Relaxed structures from a DFT study of these cases:
- N on O's site with added H near the interface of amorphous Al2O3 on amorphous InGaZn4O7
- N on O's site near the interface of amorphous Al2O3 on amorphous InGaZn4O7

They can include metastable forms and reference structures, such as a clean host or a free molecule. Learned potentials proposed many of the starting structures, and made any amorphous part.

A periodic cell (Al52Ga11HIn11NO154Zn44, charge +6), relaxed in r2SCAN:
274
Lattice="11 0 0 0 11 0 0 0 25.5228" pbc="T T T"
O 2.213 0.241 0.005
Al 3.638 1.292 0.018
O 5.468 3.656 0.124
Zn 3.555 4.215 0.074
Zn 2.51 6.764 0.111
Zn 0.57 1.232 0.182
Al 10.715 4.49 0.325
O 8.64 7.747 0.303
Ga 6.682 0.444 0.521
Zn 10.603 7.808 0.471
Zn 5.147 8.639 0.458
In 7.641 5.836 0.698
O 7.059 9.682 0.663
O 3.231 8.705 0.767
Zn 8.651 2.266 1.364
O 3.004 5.515 1.403
O 6.056 7.199 1.517
O 3.878 1.855 1.693
O 10.431 1.482 1.823
O 7.768 3.933 1.994
O 6.904 1.304 2.133
O 10.842 4.372 2.13
In 5.736 3.104 2.186
O 0.771 7.563 2.167
Zn 4.448 6.497 2.319
In 7.735 8.435 2.268
Zn 1.316 5.686 2.439
Zn 2.294 8.792 2.516
O 8.682 6.54 2.661
Zn 10.566 10.838 2.792
Ga 2.999 0.874 2.977
O 1.615 10.597 2.977
Zn 0.337 2.688 3.159
O 4.895 4.803 3.158
O 9.472 9.3 3.246
In 8.983 4.681 3.543
Zn 10.413 7.581 3.553
O 3.754 7.864 3.584
O 6.934 9.593 3.83
O 4.356 10.942 3.817
Zn 6.332 0.609 3.865
O 2.124 2.272 3.934
O 5.439 2.454 4.321
O 1.904 5.373 4.349
Zn 5.104 9.085 4.28
In 3.464 3.807 4.457
Zn 5.861 5.63 4.583
O 10.22 3.334 4.717
O 10.294 0.222 4.823
O 0.921 8.354 4.899
Ga 8.649 10.035 4.865
Zn 1.076 10.297 4.926
Zn 2.554 7.178 4.968
O 9.88 6.357 5.122
O 7.576 4.743 5.206
O 6.567 7.225 5.382
O 7.619 0.503 5.483
Zn 4.151 0.505 5.661
In 0.373 4.829 5.711
Zn 9.375 1.634 5.912
O 4.64 4.707 5.885
Ga 8.154 6.44 5.925
In 6.37 3.126 6.13
O 2.339 0.044 6.212
O 4.93 9.632 6.247
O 9.04 9.012 6.44
Zn 1.362 1.626 6.49
In 10.875 8.016 6.645
O 1.716 3.488 6.669
Zn 5.224 7.748 6.686
O 3.224 7.485 6.756
Zn 6.445 10.832 6.941
O 5.206 1.428 6.962
O 8.24 2.613 7.215
Zn 3.062 9.467 7.321
O 0.463 6.127 7.416
O 10.764 1.334 7.543
Zn 4.445 5.232 7.707
O 8.56 6.691 7.711
O 1.108 9.102 8.006
O 5.729 3.826 8.159
Zn 2.14 6.874 8.228
O 5.487 6.761 8.349
Zn 4.438 2.297 8.494
Ga 1.751 3.686 8.506
Zn 0.216 10.757 8.543
Zn 9.77 2.636 8.576
In 8.425 8.716 8.566
O 6.779 10.007 8.63
Zn 9.976 5.652 8.782
Zn 7.194 2.84 8.883
O 2.906 5.059 8.903
Zn 7.078 5.898 8.992
O 2.638 2.204 9.164
O 4.133 9.568 9.175
O 0.099 3.959 9.307
O 8.344 4.551 9.444
Zn 5.67 8.374 9.417
O 9.497 10.22 9.589
O 5.657 1.817 10.026
O 10.308 7.12 10.056
O 2.428 7.34 10.106
O 7.373 7.592 10.131
Zn 5.457 10.842 10.143
O 8.601 2.132 10.202
O 1.125 10.968 10.334
In 2.583 9.461 10.522
Ga 8.361 0.337 10.616
Zn 3.067 5.508 10.783
Ga 0.816 7.149 11.046
In 2.179 1.59 11.126
Ga 8.287 3.842 11.204
Zn 0.065 4.323 11.264
Zn 10.605 9.902 11.262
Zn 8.779 7.182 11.415
O 6.916 10.607 11.444
O 3.818 0.015 11.49
Ga 5.387 2.836 11.484
O 3.637 3.627 11.506
O 6.494 4.274 11.555
O 9.394 5.184 11.882
O 1.092 8.739 11.911
O 0.502 2.591 11.998
O 1.326 5.61 12.039
O 9.479 0.264 12.182
H 3.317 3.8 12.421
N 3.856 6.48 12.503
O 5.05 6.733 12.48
O 9.351 8.682 12.508
Ga 10.016 1.841 12.857
O 8.441 2.827 12.947
Zn 6.626 5.491 13.041
Zn 7.917 9.899 12.976
Al 4.198 0.541 13.113
O 5.551 1.848 13.171
O 2.878 1.68 13.309
O 3.191 6.846 13.537
Zn 10.964 8.715 13.602
Zn 9.61 5.673 13.797
O 7.922 6.57 13.813
Al 1.492 5.603 13.948
Zn 1.409 2.738 14.025
Ga 7.163 2.564 14.23
O 2.824 4.3 14.162
Zn 4.328 3.07 14.264
O 0.056 4.38 14.309
O 0.184 6.932 14.253
O 1.053 10.033 14.447
O 10.771 1.684 14.498
O 6.198 4.171 14.458
O 5.806 8.288 14.505
O 4.116 10.471 14.483
O 7.225 10.475 14.696
Al 7.353 7.583 15.194
Zn 4.227 7.489 15.29
Al 0.184 0.265 15.358
Al 5.654 9.862 15.395
Al 2.569 10.226 15.367
O 7.75 1.845 15.816
O 1.749 5.85 15.835
O 8.858 8.124 15.941
Al 0.272 6.8 16.047
Al 8.072 0.128 16.089
Al 10.885 3.95 16.054
O 1.557 3.199 16.192
O 4.57 3.196 16.183
Al 2.916 4.437 16.152
Al 6.008 4.822 16.167
O 4.311 5.737 16.213
O 9.795 10.644 16.186
O 1.648 0.519 16.325
O 3.019 8.797 16.283
O 6.755 6.436 16.379
O 10.13 5.56 16.58
O 5.391 0.192 16.667
O 6.196 8.871 16.862
O 7.513 4.2 16.954
O 0.399 8.277 17.001
Al 9.777 9.058 17.044
O 9.954 2.952 17.105
Al 4.966 1.799 17.252
Al 1.816 1.943 17.436
Al 8.1 2.597 17.514
Al 8.663 5.389 17.614
Al 2.001 8.648 17.788
O 7.75 10.858 17.808
Al 3.743 6.066 17.936
O 3.406 1.511 18.02
O 3.066 4.478 18.011
Al 6.515 7.444 17.993
Al 6.107 10.186 18.137
O 6.308 2.39 18.247
O 2.597 7.197 18.535
O 5.265 6.329 18.664
O 7.927 6.593 18.675
O 2.186 10.103 18.73
O 9.569 9.37 18.752
O 8.955 1.805 18.941
O 1.146 2.71 18.863
Al 10.32 3.001 19.061
O 9.243 4.478 19.078
O 6.031 8.734 19.23
Al 8.99 0.063 19.293
Al 3.394 0.294 19.321
O 5.157 0.111 19.417
Al 2.574 3.986 19.681
Al 5.897 3.007 19.831
O 1.204 5.226 19.973
O 0.82 8.349 20.058
Al 10.072 8.364 20.1
O 4.074 2.991 20.181
O 6.626 4.575 20.191
Al 8.325 5.513 20.235
O 10.713 0.214 20.288
Al 2.063 6.914 20.315
Al 5.36 5.774 20.356
Al 1.187 10.097 20.441
O 3.641 5.496 20.62
O 9.567 6.802 20.569
O 7.811 10.766 20.593
Al 5.092 8.526 20.699
O 2.501 0.293 20.822
O 10.588 3.019 20.896
Al 6.175 0.253 21.015
O 3.341 8.238 20.962
O 6.043 1.994 21.248
Al 0.546 4.419 21.395
O 5.931 7.08 21.354
O 9.519 9.065 21.641
Al 10.771 1.424 21.664
O 5.32 9.885 21.737
Al 4.405 2.525 21.926
O 2.168 3.754 21.946
O 8.365 5.503 22.089
O 1.825 6.551 22.107
Al 9.056 7.237 22.257
Al 8.486 10.423 22.255
O 0.986 9.954 22.368
O 9.27 1.097 22.523
Al 3.293 5.271 22.523
Al 2.389 0.232 22.609
Al 2.966 8.021 22.742
O 4.025 1.046 22.792
O 4.755 4.048 22.808
O 1.113 1.55 22.893
O 6.879 0.236 23.003
O 10.793 4.759 22.971
O 4.199 6.78 23.202
Al 5.997 7.17 23.237
O 7.686 7.829 23.158
O 10.452 7.434 23.349
O 7.571 3.327 23.429
Al 8.967 4.519 23.378
Al 10.677 9.236 23.446
Al 7.922 1.606 23.548
O 3.281 9.767 23.513
Al 5.098 10.461 23.456
Al 1.633 3.184 23.718
Al 0.809 6.284 23.665
O 9.032 9.897 23.916
Al 6.059 4.142 24.045
O 2.294 5.011 24.069
O 1.917 7.809 24.191
O 5.79 8.814 24.174
O 6.493 5.808 24.352
Al 7.791 8.845 24.645
O 3.02 2.638 24.673
Al 2.151 9.492 25.036
O 5.07 0.326 25.135
O 0.402 3.064 25.078
O 9.105 4.707 25.143
O 0.339 9.485 25.147
O 8.047 1.398 25.27
O 0.428 6.052 25.465

A periodic cell (Al52Ga11HIn11NO154Zn44, charge +6), relaxed in r2SCAN:
274
Lattice="11 0 0 0 11 0 0 0 25.5228" pbc="T T T"
Zn 3.545 4.246 0.038
O 5.459 3.677 0.104
Zn 0.582 1.256 0.178
Zn 2.462 6.815 0.175
Al 10.717 4.503 0.314
O 8.64 7.746 0.3
Ga 6.679 0.445 0.514
Zn 10.601 7.815 0.466
Zn 5.147 8.642 0.455
In 7.635 5.84 0.682
O 7.059 9.683 0.66
O 3.23 8.733 0.778
Zn 8.652 2.264 1.347
O 3.01 5.522 1.398
O 6.062 7.201 1.515
O 3.919 1.841 1.655
O 10.436 1.49 1.812
O 7.763 3.945 1.965
O 6.913 1.315 2.119
O 10.845 4.385 2.116
In 5.729 3.115 2.169
O 0.795 7.569 2.158
Zn 4.452 6.504 2.324
In 7.743 8.44 2.27
Zn 1.325 5.682 2.452
Zn 2.301 8.818 2.545
O 8.706 6.554 2.673
Zn 10.586 10.849 2.794
Ga 3.021 0.898 2.954
O 1.631 10.624 2.997
Zn 0.356 2.695 3.147
O 4.907 4.817 3.165
O 9.484 9.308 3.24
In 8.984 4.679 3.512
Zn 10.44 7.604 3.551
O 3.768 7.875 3.597
O 2.165 2.33 3.838
O 6.945 9.603 3.834
O 4.37 10.965 3.816
Zn 6.359 0.628 3.861
O 5.472 2.473 4.311
Zn 5.112 9.108 4.276
O 1.915 5.408 4.353
In 3.467 3.83 4.471
Zn 5.872 5.642 4.594
O 10.213 3.346 4.684
O 10.296 0.23 4.815
O 0.956 8.401 4.908
Ga 8.674 10.048 4.869
Zn 2.573 7.202 4.998
Zn 1.082 10.37 4.973
O 7.603 4.757 5.198
O 9.923 6.395 5.152
O 6.6 7.231 5.391
O 7.64 0.515 5.482
Zn 4.169 0.526 5.652
In 0.375 4.819 5.684
Zn 9.443 1.647 5.917
O 4.645 4.727 5.9
Ga 8.182 6.441 5.929
In 6.413 3.135 6.114
O 2.379 0.046 6.265
O 4.935 9.642 6.259
O 9.086 9.028 6.451
O 1.715 3.511 6.634
In 10.902 7.959 6.634
Zn 5.259 7.767 6.686
O 3.256 7.475 6.798
O 5.243 1.447 6.94
Zn 1.557 1.599 6.931
Zn 6.466 10.845 6.924
O 8.295 2.632 7.214
Zn 3.08 9.459 7.322
O 0.534 6.072 7.454
O 10.768 1.287 7.588
Zn 4.468 5.271 7.73
O 8.615 6.693 7.715
O 1.126 9.043 8.005
O 5.776 3.862 8.14
O 5.539 6.788 8.346
Zn 2.187 6.943 8.331
Ga 1.746 3.861 8.441
Zn 4.474 2.358 8.452
In 8.434 8.731 8.541
Zn 0.184 10.664 8.541
Zn 9.809 2.62 8.601
O 6.795 10.009 8.61
O 2.581 2.202 8.849
Zn 10.016 5.643 8.809
Zn 7.228 2.841 8.866
O 2.966 5.087 9.007
Zn 7.114 5.906 8.987
O 4.193 9.626 9.29
O 0.14 3.932 9.376
O 8.365 4.556 9.459
Zn 5.685 8.367 9.455
O 9.501 10.203 9.635
O 5.706 1.823 9.966
O 10.407 7.086 10.085
O 7.419 7.607 10.133
Zn 5.538 10.881 10.093
O 8.635 2.142 10.219
O 2.546 7.389 10.191
O 1.141 10.978 10.289
In 2.64 9.521 10.63
Ga 8.401 0.36 10.651
In 2.17 1.701 10.868
Zn 3.068 5.165 10.968
Ga 0.928 7.158 11.059
Ga 8.245 3.839 11.212
Zn 0.036 4.306 11.346
Zn 10.652 9.925 11.29
Ga 5.289 2.816 11.434
Zn 8.862 7.211 11.376
O 3.519 3.299 11.501
O 6.436 4.255 11.546
O 6.937 10.636 11.465
O 3.672 0.262 11.574
O 9.347 5.191 11.907
O 1.138 8.759 11.947
O 1.338 5.587 12.044
O 0.599 2.557 12.085
O 9.518 0.294 12.232
O 5.029 6.896 12.351
N 3.89 6.425 12.483
O 9.422 8.694 12.501
Ga 10.039 1.882 12.917
O 8.432 2.829 12.942
Zn 6.642 5.509 12.999
Zn 7.99 9.892 12.95
Al 4.196 0.593 13.205
O 5.511 1.888 13.179
O 3.172 6.885 13.421
Zn 0.044 8.775 13.639
H 5.464 7.977 13.675
Zn 9.55 5.763 13.797
O 7.836 6.683 13.825
Al 1.434 5.587 13.936
Zn 1.524 2.693 14.004
O 2.951 1.357 14.21
Ga 7.109 2.593 14.195
Zn 4.296 3.164 14.248
O 0.133 6.953 14.216
O 2.771 4.317 14.253
O 0.022 4.407 14.254
O 4.229 10.241 14.301
O 6.202 4.223 14.427
O 1.023 10.22 14.391
O 10.72 1.831 14.612
O 5.607 8.038 14.634
O 7.201 10.186 14.704
Al 2.603 10.584 15.215
Al 7.379 7.576 15.338
Al 0.112 0.337 15.408
Zn 3.686 7.436 15.415
Al 5.563 9.764 15.405
O 7.664 1.747 15.736
O 1.78 6.037 15.775
Al 10.763 3.772 15.927
Al 7.996 0.042 16.037
Al 0.148 6.798 16.026
O 8.984 7.944 16.008
O 9.716 10.574 16.102
O 4.682 3.237 16.202
O 1.491 3.27 16.231
Al 2.821 4.517 16.172
Al 5.97 4.752 16.18
O 2.982 9.056 16.213
O 4.278 5.761 16.252
O 1.504 0.55 16.442
O 6.817 6.335 16.435
O 10.103 5.441 16.513
O 5.334 0.108 16.64
O 6.342 8.783 16.774
O 7.503 4.101 16.936
O 0.414 8.274 16.988
Al 9.805 9.044 17.048
O 9.905 2.82 17.093
Al 4.96 1.781 17.212
Al 1.778 1.996 17.457
Al 8.07 2.494 17.498
Al 8.618 5.348 17.566
Al 2.013 8.736 17.714
O 7.725 10.864 17.78
O 3.396 1.521 17.976
O 3.013 4.487 18.02
Al 3.747 6.047 18.005
Al 6.522 7.37 18.009
Al 6.101 10.162 18.113
O 6.301 2.306 18.24
O 2.644 7.28 18.481
O 5.298 6.25 18.675
O 7.947 6.567 18.689
O 9.559 9.376 18.743
O 2.174 10.124 18.751
O 1.128 2.725 18.907
O 8.911 1.797 18.988
O 9.259 4.475 19.039
Al 10.29 2.987 19.059
O 5.947 8.697 19.146
Al 8.99 0.059 19.307
Al 3.383 0.32 19.305
O 5.145 0.085 19.395
Al 2.553 3.992 19.715
Al 5.909 2.979 19.807
O 1.198 5.278 19.956
O 0.814 8.367 20.06
Al 10.074 8.361 20.094
O 4.082 2.985 20.162
O 6.653 4.535 20.19
Al 8.358 5.496 20.216
O 10.705 0.224 20.281
Al 2.045 6.96 20.288
Al 5.387 5.732 20.378
Al 1.191 10.115 20.431
O 3.65 5.502 20.589
O 9.597 6.791 20.568
O 7.792 10.722 20.577
Al 5.07 8.513 20.671
O 2.501 0.32 20.818
O 10.552 3.045 20.9
O 3.329 8.247 20.948
Al 6.165 0.234 20.997
O 6.046 1.973 21.231
O 5.944 7.085 21.324
Al 0.519 4.457 21.365
O 9.517 9.062 21.63
Al 10.759 1.443 21.654
O 5.321 9.863 21.718
Al 4.418 2.519 21.907
O 2.154 3.776 21.881
O 8.37 5.504 22.075
O 1.831 6.572 22.092
Al 8.478 10.411 22.249
Al 9.066 7.236 22.25
O 0.984 9.973 22.365
O 9.256 1.09 22.501
Al 3.285 5.285 22.491
Al 2.385 0.246 22.603
Al 2.971 8.023 22.733
O 4.03 1.049 22.785
O 4.757 4.055 22.773
O 1.108 1.573 22.872
O 6.875 0.224 22.987
O 10.797 4.771 22.961
O 7.692 7.835 23.145
O 4.21 6.782 23.164
Al 6.003 7.177 23.216
O 10.462 7.443 23.344
O 7.569 3.328 23.415
Al 8.969 4.519 23.366
Al 10.682 9.244 23.443
Al 5.101 10.452 23.441
Al 7.912 1.603 23.529
O 3.285 9.768 23.499
Al 1.625 3.203 23.69
Al 0.825 6.293 23.657
O 9.034 9.897 23.91
Al 6.056 4.15 24.024
O 2.288 5.008 24.031
O 1.937 7.808 24.194
O 5.792 8.81 24.168
O 6.497 5.815 24.329
O 3.018 2.655 24.645
Al 7.792 8.846 24.641
Al 2.158 9.504 25.026
O 5.077 0.324 25.112
O 0.403 3.079 25.062
O 9.108 4.718 25.129
O 0.347 9.484 25.143
O 8.04 1.398 25.252
O 2.216 0.259 25.492
Al 3.649 1.306 25.503
O 0.435 6.063 25.456

A periodic cell (Al52Ga11HIn11NO154Zn44, charge +6), relaxed in r2SCAN:
274
Lattice="11 0 0 0 11 0 0 0 25.5228" pbc="T T T"
O 2.234 0.24 0.018
O 5.487 3.686 0.112
Zn 3.57 4.226 0.058
Zn 2.511 6.777 0.136
Zn 0.587 1.226 0.182
Al 10.73 4.488 0.32
O 8.646 7.737 0.296
Zn 10.612 7.813 0.45
Ga 6.694 0.441 0.515
Zn 5.156 8.639 0.453
In 7.641 5.834 0.68
O 7.07 9.679 0.66
O 3.242 8.71 0.777
Zn 8.662 2.264 1.343
O 3.02 5.514 1.407
O 6.068 7.198 1.513
O 3.937 1.846 1.664
O 10.44 1.486 1.816
O 7.773 3.94 1.97
O 6.924 1.312 2.12
O 10.85 4.382 2.125
In 5.744 3.113 2.174
O 0.791 7.578 2.153
Zn 4.455 6.509 2.323
In 7.744 8.438 2.268
Zn 1.326 5.695 2.434
Zn 2.302 8.818 2.533
O 8.697 6.551 2.675
Zn 10.587 10.846 2.796
Ga 3.023 0.9 2.951
O 1.635 10.626 2.997
Zn 0.358 2.693 3.148
O 4.916 4.818 3.164
O 9.481 9.31 3.237
In 8.989 4.677 3.512
Zn 10.438 7.606 3.537
O 3.772 7.881 3.593
O 2.166 2.332 3.839
O 6.946 9.609 3.832
O 4.372 10.974 3.818
Zn 6.362 0.633 3.861
O 5.474 2.474 4.318
O 1.918 5.414 4.345
Zn 5.108 9.122 4.268
In 3.468 3.838 4.456
Zn 5.874 5.651 4.586
O 10.213 3.346 4.692
O 10.293 0.228 4.818
O 0.96 8.415 4.892
Ga 8.669 10.052 4.864
Zn 2.569 7.212 4.987
Zn 1.091 10.383 4.968
O 9.926 6.401 5.132
O 7.601 4.768 5.197
O 6.592 7.243 5.384
O 7.643 0.523 5.485
Zn 4.173 0.551 5.652
In 0.379 4.83 5.677
Zn 9.432 1.661 5.905
O 4.652 4.719 5.899
Ga 8.188 6.465 5.895
In 6.391 3.16 6.123
O 2.383 0.064 6.262
O 4.93 9.663 6.252
O 9.066 9.007 6.436
O 1.714 3.522 6.636
In 10.907 7.986 6.614
Zn 5.246 7.788 6.669
O 3.246 7.484 6.787
Zn 1.55 1.612 6.922
Zn 6.46 10.861 6.922
O 5.235 1.472 6.959
O 8.271 2.652 7.217
Zn 3.083 9.477 7.327
O 0.52 6.101 7.431
O 10.757 1.299 7.571
Zn 4.42 5.29 7.714
O 8.607 6.682 7.693
O 1.119 9.067 7.992
O 5.728 3.894 8.195
O 5.501 6.805 8.331
Zn 2.161 6.965 8.316
Ga 1.721 3.858 8.447
Zn 4.434 2.375 8.467
In 8.439 8.743 8.539
Zn 0.193 10.689 8.541
Zn 9.79 2.609 8.589
O 6.784 10.005 8.595
Zn 10 5.662 8.788
O 2.543 2.206 8.876
Zn 7.2 2.846 8.86
Zn 7.115 5.956 8.877
O 2.922 5.108 8.996
O 0.081 3.972 9.328
O 4.165 9.627 9.262
Zn 5.677 8.385 9.442
O 8.256 4.578 9.499
O 9.496 10.233 9.603
O 5.699 1.827 9.967
O 10.363 7.107 10.064
O 7.401 7.606 10.105
Zn 5.502 10.875 10.091
O 8.617 2.157 10.21
O 2.497 7.406 10.176
O 1.141 10.995 10.298
Ga 8.378 0.364 10.63
In 2.63 9.526 10.63
H 6.08 4.812 10.779
In 2.152 1.709 10.93
Zn 2.991 5.21 10.961
Ga 0.878 7.186 11.051
Ga 8.266 3.836 11.227
Zn 0.017 4.342 11.305
Zn 10.63 9.952 11.275
O 3.501 3.344 11.426
Zn 8.822 7.205 11.383
O 6.917 10.624 11.42
Ga 5.199 2.69 11.478
O 3.716 0.245 11.564
O 6.338 4.291 11.559
O 9.328 5.205 11.887
O 1.107 8.783 11.936
O 0.504 2.589 12.016
O 1.28 5.622 12.053
O 9.482 0.305 12.2
O 5.007 6.806 12.285
N 3.827 6.439 12.444
O 9.385 8.721 12.448
Ga 9.98 1.888 12.894
O 8.36 2.851 12.917
Zn 7.921 9.867 12.925
Al 4.138 0.62 13.229
O 5.534 1.872 13.169
Zn 6.444 5.787 13.25
O 3.182 6.918 13.412
Zn 10.976 8.762 13.607
Zn 9.504 5.682 13.799
O 2.924 1.654 13.885
O 7.911 6.726 13.864
Zn 1.411 2.805 13.954
Al 1.358 5.645 13.974
Ga 7.056 2.615 14.219
O 0.049 6.949 14.178
Zn 4.184 3.169 14.324
O 2.719 4.43 14.279
O 10.969 4.372 14.261
O 6.176 4.273 14.399
O 1.045 10.11 14.431
O 4.15 10.372 14.446
O 10.706 1.765 14.555
O 5.718 8.11 14.644
O 7.23 10.306 14.668
Zn 4.04 7.45 15.312
Al 0.151 0.309 15.37
Al 7.385 7.61 15.383
Al 5.645 9.751 15.362
Al 2.569 10.309 15.357
O 7.685 1.79 15.736
O 1.576 6.036 15.824
Al 8.031 0.089 16.029
Al 10.735 3.803 15.976
Al 10.94 6.871 16.007
O 9.115 7.871 16.009
O 9.744 10.569 16.097
O 4.857 3.127 16.172
O 1.461 3.259 16.22
Al 2.65 4.64 16.164
Al 5.969 4.7 16.2
O 4.234 5.721 16.234
O 3.016 8.861 16.277
O 1.583 0.531 16.376
O 6.803 6.313 16.439
O 10.023 5.414 16.51
O 5.41 0.034 16.676
O 6.646 8.811 16.816
O 7.491 4.073 16.985
O 0.407 8.284 17.029
O 9.913 2.786 17.118
Al 9.812 9.064 17.073
Al 5.029 1.715 17.227
Al 1.83 1.984 17.42
Al 8.077 2.461 17.549
Al 8.593 5.318 17.598
Al 2.009 8.62 17.767
O 7.79 10.979 17.794
O 3.436 1.485 17.957
O 3.008 4.46 17.981
Al 3.77 6.013 17.988
Al 6.549 7.356 18.013
Al 6.198 10.156 18.125
O 6.327 2.273 18.291
O 2.655 7.195 18.54
O 5.318 6.21 18.662
O 7.951 6.551 18.714
O 2.211 10.071 18.729
O 9.531 9.375 18.764
O 1.168 2.695 18.886
O 8.937 1.825 19.067
Al 10.324 2.985 19.076
O 9.288 4.473 19.064
O 5.892 8.675 19.108
Al 9.017 0.08 19.332
Al 3.417 0.274 19.282
O 5.184 0.071 19.397
Al 2.553 3.948 19.664
Al 5.918 2.974 19.832
O 1.22 5.219 19.976
O 0.828 8.337 20.039
Al 10.086 8.359 20.099
O 4.082 2.982 20.158
O 6.665 4.529 20.216
Al 8.375 5.486 20.237
O 10.737 0.2 20.281
Al 2.071 6.907 20.306
Al 5.394 5.727 20.377
Al 1.225 10.082 20.417
O 3.66 5.492 20.608
O 9.598 6.795 20.579
O 7.797 10.704 20.579
Al 5.058 8.512 20.664
O 2.53 0.294 20.798
O 10.612 3.017 20.913
Al 6.171 0.233 21.002
O 3.322 8.24 20.963
O 6.035 1.968 21.255
O 5.943 7.089 21.317
Al 0.568 4.419 21.402
O 9.553 9.063 21.646
Al 10.783 1.413 21.661
O 5.325 9.856 21.718
Al 4.396 2.519 21.913
O 2.191 3.739 21.945
O 8.39 5.497 22.091
O 1.833 6.539 22.104
Al 9.079 7.227 22.259
O 1.016 9.939 22.348
Al 8.482 10.393 22.254
O 9.268 1.074 22.494
Al 3.305 5.268 22.511
Al 2.404 0.221 22.587
Al 2.971 8.017 22.74
O 4.032 1.038 22.788
O 4.771 4.046 22.786
O 1.124 1.534 22.891
O 6.885 0.213 22.99
O 10.814 4.752 22.979
O 7.699 7.844 23.129
O 4.217 6.78 23.176
Al 6.011 7.178 23.209
O 7.587 3.318 23.416
Al 8.987 4.505 23.377
O 10.469 7.43 23.358
Al 10.692 9.237 23.426
Al 5.11 10.447 23.443
Al 7.925 1.593 23.526
O 3.296 9.76 23.512
Al 1.648 3.176 23.715
Al 0.83 6.278 23.669
O 9.045 9.891 23.916
Al 6.075 4.146 24.023
O 2.312 5.007 24.064
O 1.937 7.801 24.196
O 5.805 8.806 24.169
O 6.515 5.814 24.32
Al 7.8 8.841 24.639
O 3.04 2.638 24.664
Al 2.168 9.494 25.034
O 5.09 0.315 25.118
O 0.42 3.059 25.077
O 9.119 4.701 25.14
O 0.356 9.491 25.129
O 8.055 1.391 25.25
Al 3.662 1.287 25.52
O 0.444 6.051 25.468
